Calculated properties

Q: What does r2SCAN give for a neutral Mo vacancy in MoN [Pnma, no. 62] (Mo chemical potential set to that of the pure element) (remark: not checked against measurements; the defect's cell may have distorted, which slightly raises its energy)?
A: The E_f is 0.98 eV.

Task: estimate the transition-state theory on ωB97M-V//r2SCAN+rVV10 result for the reaction [C4H7O2]* + Mo(CO)6 → [C4H7O2]Mo(CO)5* + CO at a full inhibitor layer of butanoic acid (bound by nPrCOOH + OH* → C4H7O2* + H2O; 4.5 per nm²) on amorphous Al2O3 film surface with an areal OH density of 7.2/nm² (surface cell area 1.11 nm², p = 10 Pa) (remark: not checked against measurements; one patch of a glass that a learned potential made; the slab has a lower form; with estimated vibrations).
Answer: log10 of net reaction events per site per second at 150 °C, disregarding competing reactions -13.8, log10 of net reaction events per site per second at 250 °C, disregarding competing reactions -11.2 and log10 of net reaction events per site per second at 350 °C, disregarding competing reactions -9.4

Task: estimate the r2SCAN result for a Ti atom (bonded to 6 N at 2.09 to 2.14 Å; 4.2 Å into the electrode from the electrode's outer plane) in a stack of TiN(001)/HfO2(010)/TiN(001) heterostructure with HfO2 in the monoclinic phase (remark: one small model of the interface; the stack has a lower, rebuilt form).
Answer: ground-state atoms-in-molecules (AIM) charge on Ti 1.83 e

Q: What does r2SCAN give for Fe migration by the vacancy mechanism in NiSi [Pnma] (on Ni's site, paired with a vacancy of Ni, axes b < a < c, rich limits set by the pure elements or spontaneous vacancies, ignoring other compounds) (remark: this method missed its lab check; an upper bound; diffusion in real samples may be far faster)?
A: The E_a for diffusion, equilibrium c_v, Ni-rich is 4.50 eV and the E_a for diffusion, equilibrium c_v, Si-rich is 3.55 eV.

Task: estimate the HSE06 result for C on O's site in wurtzite ZnO [P63mc] (charge 0, spin 1, about C1 symmetry).
Answer: total carbon spin population 1.28 electrons, total oxygen spin population 0.33 electrons and total zinc spin population 0.39 electrons

Task: estimate the ωB97M-V//ωB97X-D3(BJ) result for gaseous RuH(CO)2 (name: dicarbonylhydridoruthenium).
Answer: Ru 4d character of the excess-electron orbital in the relaxed anion 76 %, Ru 5s character of the excess-electron orbital in the relaxed anion 21 % and √⟨r²⟩ of the excess-electron orbital at the anion's equilibrium structure 1.4 Å

Task: estimate the PBE0-D3(BJ)//ωB97X-D3(BJ) result for the gas-phase dissociative ionization e⁻ + BH2(NMe2) → BH(NMe2)⁺ + H + 2 e⁻ (remark: not checked against measurements).
Answer: thermochemical threshold E_th(0 K) 10.83 eV

Q: What does ωB97X-D3(BJ) give for gaseous tBuI⁺ (doublet, cation of: tert-butyl iodide)?
A: The zero-point energy correction is 3.294 eV.

Task: estimate the r2SCAN result for LaCoSi3 [I4mm, no. 107] (r2SCAN-optimized geometry).
Answer: v_F (Fermi-surface average) 5.37 ×10⁵ m/s

Q: What does ωB97M-V//ωB97X-D3(BJ) give for the gas-phase dissociative ionization e⁻ + PH2(iPr) → PH(iPr) + H⁺ + 2 e⁻ (remark: not checked against measurements)?
A: The thermochemical threshold E_th(0 K) is 16.91 eV.

Task: estimate the LAK on r2SCAN geometries result for an O atom (bonded to 1 In, 1 Ga and 1 Zn; 3.40 Å from the defect) at interstitial H (charge +1; as a hydroxyl; nearest metals Zn at 2.3 Å, Zn at 2.4 Å, In at 2.5 Å, Ga at 2.7 Å and Ga at 3.4 Å) in low-density amorphous InGaZnO4 (5.53 g/cm³) (remark: such values missed their lab check; a learned potential made the glass).
Answer: ¹⁷O quadrupole coupling C_Q (eQV_zz/h) 5.43 MHz

Task: estimate the LAK on r2SCAN geometries result for an In atom (neighbours O at 2.08, 2.16, 2.18, 2.21, 2.28 and 2.31 Å; nearest metal Zn at 3.04 Å; 4.99 Å from the defect) at an O vacancy (charge +1; the missing O was bonded to 4 Zn; nearest metals Zn at 1.9 Å, Zn at 1.9 Å, Zn at 2.0 Å, Zn at 2.4 Å and Zn at 3.4 Å) in non-crystalline In-Zn oxide of metal composition In:Zn = 1:2 (remark: a learned potential made the glass; it may ionize in a larger cell; this form is never the stable one in HSE06).
Answer: s-orbital spin population in the atom's PAW sphere 0.002 electrons, atomic p spin population (PAW sphere) 0.001 electrons and d-orbital spin population in the atom's PAW sphere 0.001 electrons

Task: estimate the transition-state theory on optB88-vdW//r2SCAN+rVV10 result for the reaction HfCp(NMe2)3 → C11H22HfN3* + H* (by C-H scission; HfCp(NMe2)3 = (cyclopentadienyl)tris(dimethylamido)hafnium) at a full inhibitor layer of HCOOH (bound by HCOOH → CHO2* + ½ H2; 7.6 per nm²), less one molecule per cell, on Ru(0001) (clean surface) (surface cell area 1.57 nm², p = 10 Pa) (remark: not checked against measurements; a product has no bond to the surface, and might desorb; an unconfirmed saddle; assumes that the H is carried off; the inhibitors move aside, over an unknown barrier; with estimated vibrations).
Answer: log10 of net reaction events per site per second at 150 °C, disregarding competing reactions -3.6, log10 of net reaction events per site per second at 250 °C, disregarding competing reactions -4.3 and log10 of net reaction events per site per second at 350 °C, disregarding competing reactions -4.7

Task: estimate the r2SCAN ΔSCF result for a substitutional Ge impurity paired with a substitutional Se impurity in Si (charge +2, atom: Ge with 3 Si at 2.39 Å and 1 Se at 2.62 Å, part of the defect) (remark: such values missed their lab check; one k-point can split like atoms by about 0.3 eV).
Answer: initial-state component of the Ge 2p XPS chemical shift, referenced to germanium substituting for silicon in the 0 charge state 1.34 eV

Task: estimate the PBEsol on HSE06 geometries result for Cr incorporated on the Si sublattice in alpha-quartz SiO2 (charge +1, spin 1/2, about C2 symmetry, nucleus: O with 2 Si at 1.60 to 1.63 Å, 3.5 Å from the atom with the most spin, mean of 2 alike).
Answer: Fermi contact hyperfine coupling a_iso of ¹⁷O -1.33 MHz, ¹⁷O axial hyperfine parameter b with A∥ = a + 2b -0.49 MHz, ¹⁷O quadrupole coupling constant -5.19 MHz and spin-up minus spin-down electron count in the atom's Voronoi cell 0.001 electrons

Task: estimate the LC-ωPBE-D3(BJ)/SMD//B3LYP-D4 result for aqueous-phase Si–N bond cleavage by H2O, aided by H3PO4, in the SiO_xN_y model cluster Si(OSiH3)(NH2)2-NHSiH3 (explicit solvation by 3 further H2O, 1 mol dm⁻³ etchant, by an associative mechanism) (remark: this method missed its lab check).
Answer: Gibbs free energy of the reactant complex relative to the separated reactants at 25 °C -1.0 kJ/mol, ΔG(INT1, adduct) at 25 °C relative to separated reactants -25.3 kJ/mol, G(TS2, 2 H transfers) − G(separated reactants) at 25 °C -20.9 kJ/mol, ΔG(IM2) relative to isolated reactants (adduct, T = 25 °C) -58.4 kJ/mol, G(TS3, Si-O forming) − G(separated reactants) at 25 °C -11.2 kJ/mol and Gibbs energy ΔG at 25 °C of the third intermediate (an adduct) referenced to infinitely separated reactants -48.9 kJ/mol